With r²SCAN, we obtain for an O atom (bonded to 1 In and 3 Zn at 1.93 to 2.08 Å) in amorphous In-Ga-Zn oxide (In:Ga:Zn = 5:1:6) (defect-free, quenched sample 4) (remark: such values missed their lab check; a learned potential made the glass) a quadrupole coupling C_Q of ¹⁷O of -2.66 MHz and a field-gradient asymmetry η of 0.88.
Calculations on the reaction CH3CH2OH* + Cl* → CH3CH2O* + HCl* on Cu(111) with rev-vdW-DF2 (remark: this method missed its lab check; a lower minimum lies just before the saddle) yield an activation barrier from the separately adsorbed reactants of 1.09 eV.
Calculations on Nb(CH₃)₃Cl₂ + AlCl₃ → Nb(CH₃)₂Cl₃ + Al(CH₃)Cl₂ (gas-phase ligand exchange) with ωB97X-D3(BJ) yield a reaction entropy at 298 K and 1 bar of 14.9 J/(mol K) and a zero-point contribution to the reaction enthalpy of 2.4 kJ/mol.
Calculations on dissociative electron capture by gaseous NbOBr to give NbBr⁻ and atomic oxygen with B2GP-PLYP-D3(BJ)//ωB97X-D3(BJ) (remark: not checked against measurements; a ground state's spin is unsure) yield a thermochemical threshold energy at 0 K of 6.66 eV.
Calculations on the wet-etch step in which HF in water breaks the Y-O bond of the Y₂O₃ cluster model Y(OH)F(H₂O)-OY(OH)₂(H₂O) (3 further explicit waters, etchant at 1 mol/L, a path on which the metal first binds the new group) with ωB97M-V/SMD//B3LYP-D4 (remark: this method missed its lab check; includes the metal's uptake of water; the metal may hold too few waters; forms with a further bridge, which can be much lower, were left out) yield an electronic energy of the reactant complex relative to the separated reactants of -187.1 kJ/mol, an electronic energy of the first transition state relative to the separated reactants (Y-F forms) of -150.8 kJ/mol, an electronic energy of the first intermediate relative to the separated reactants (with the bond whole and a new group other than water on the metal) of -207.4 kJ/mol, an electronic energy of the second transition state relative to the separated reactants (2 H transfers) of -153.9 kJ/mol, an electronic energy of the second intermediate relative to the separated reactants (with the bond whole and a new group other than water on the metal) of -163.4 kJ/mol and an electronic energy of the third transition state relative to the separated reactants (Y-O breaks) of -158.3 kJ/mol.
With HSE06-D3(BJ)//r2SCAN+rVV10, we obtain for the etch step (*CH2)2(*O)SiF + HF(g) + HF(g) → (*CH2)(*O)SiF2 + *CH3 + HF(g) (HF breaking the Si-C back bond, with a second HF as the proton's relay; CH2 in place of two of the site's O neighbours) on α-cristobalite SiO2(101) with 4.9 single silanols per nm² (1.63 nm² cell) (remark: r2SCAN+rVV10 missed its lab check on barriers) an activation barrier (from the adsorbed state) of 2.69 eV, a transition-state energy (relative to the separated reactants) of 1.54 eV and a reverse barrier (from the adsorbed products) of 2.74 eV.
With transition-state theory on r2SCAN+rVV10, we obtain for the reaction Si-O + H2O → Si-OH + H-O of one molecule with one Si-O bond in glassy Y₂Si₂O₇ (at one 1.57 Å bond picked for a low transition state, with the attacked Si bonded to 4 O, and the leaving O to 1 Si and 1 Y at an angle of 139° to the bond) (remark: not checked against measurements; a learned potential made the glass; other bonds change too; may be several orders of magnitude too high; the search is unsure in glasses with a metal; the highest of 2 saddles; includes the molecule's move from another atom, where it may react more easily; rough, as the saddle's unstable mode wasn't resolved; the attacked bond doesn't fully break; a higher saddle may lie on the way; no tunnelling or back reaction) a log10 of the rate constant in s⁻¹ (once the molecule is beside the bond, 25 °C) of -5.2.
With PBE0-D3(BJ)//ωB97X-D3(BJ), we obtain for the W⁺ + N₂ + 2e⁻ product channel in the electron ionization of gas-phase W(N₂) (remark: not checked against measurements; a ground state's spin is unsure) a thermochemical threshold energy at 0 K of 8.34 eV.